Computed values

aqueous-phase Hf–O bond scission in the cluster model Hf(OH)<sub>3</sub>–OY(OH)<sub>2</sub>(H<sub>2</sub>O) of doped or mixed HfO<sub>2</sub>, etchant H<sub>2</sub>O<sub>2</sub> with its O–O bond unbroken, plus 3 explicit H2O, etchant conc. 1 M, route beginning with attachment of the incoming group to the metal by PBE0-D3(BJ)/SMD//B3LYP-D4 (remark: this method missed its lab check; includes the metal's uptake of water; the metal may hold too few waters; forms with a further bridge, which can be much lower, were left out) → Gibbs energy of the product complex relative to the separated reactants (25 °C) -82.5 kJ/mol